First-principles data

[r²SCAN on r²SCAN+rVV10 geometries] bare Si(100), with buckled dimers (p(2×2)), surface Si atom (bonded to 3 Si, and to N of the adsorbate; 0.2 Å below the adsorbate-free surface's top heavy atom) beside reacted SiH2(NEt2)2 (split into C4H12NSi (on Si) and C4H10N (on Si)), coverage 0.42 per nm² (remark: other products may be lower): Si Bader charge (ground state) = 0.95 e, Bader charge on core-ionised Si, counting the hole's positive charge = -0.14 e
[r²SCAN on r²SCAN+rVV10 geometries] Si0.5Ge0.5(100)-(2×1), with one H on each dimer atom, surface Si atom (bonded to 2 Si and Ge, and to In of the adsorbate; level with the adsorbate-free surface's top heavy atom) beside the adsorbed product of the step Si-H* + InMe3 → Si-InMe2* + CH4, coverage 0.82 per nm² (remark: one random arrangement of the alloy; the product may have lower forms): Si Bader charge (ground state) = 0.03 e, Bader charge on core-ionised Si, counting the hole's positive charge = -1.12 e
[r²SCAN on r²SCAN+rVV10 geometries] bare (0001) β-Si3N4, surface Si atom (bonded to 3 N, and to O of the adsorbate; 0.2 Å below the adsorbate-free surface's top heavy atom) beside reacted AlMe2(OiPr) (split into Al (on N), 2 × CH3 (on Si) and C3H7O (on Si)), surface coverage 0.67 nm⁻² (remark: the surface is metastable, as it has a lower form; other products may be lower): Si Bader charge (ground state) = 3.10 e, Bader charge on core-ionised Si, counting the hole's positive charge = 3.07 e
[r2SCAN] 4H-silicon carbide, boron–beryllium complex (B_C–Be_Si), 4H polytype, charge -1, on the C site with 4 Si at 1.89 Å and the Si site with 4 C at 1.89 to 1.90 Å, atom: Si with 3 C at 1.87 to 1.91 Å and 1 B at 1.92 Å, 1.9 Å from the defect: net Bader charge on Si in the ground state = 2.61 e, defect-induced change in the Bader charge on silicon = -0.13 e